First-principles data

Crystal & Method & Remark & Dissociation energy D_0 [eV] \\
\hline
SiH3⁻ + ZrCl3 fragmentation channel of gas-phase Zr(SiH3)Cl3⁻ & ωB97M-V//ωB97X-D3(BJ) & not checked against measurements & 2.78 \\